crystal & space group & system & theory & remark & principal ⁶⁷Zn hyperfine value (smallest in size) [MHz] & principal ⁶⁷Zn hyperfine value (middle in size) [MHz] & principal ⁶⁷Zn hyperfine value (largest in size) [MHz] \\
\hline
GaInO4Zn & P2/m, no. 10 & N incorporated on the O sublattice adjacent to Si incorporated on the Ga sublattice, Ga and Zn ordered in rows, charge +1, spin 1/2, on the O site with 2 Ga and 2 Zn at a mean 2.03 Å, about C1 symmetry, nucleus: Zn with 3 O at 1.97 to 2.00 Å and 1 N at 2.04 Å, 2.04 Å from the atom with the most spin & DFT-HSE06 & the isotropic part lacks core polarization & -18.6 & -19.5 & -22.3 \\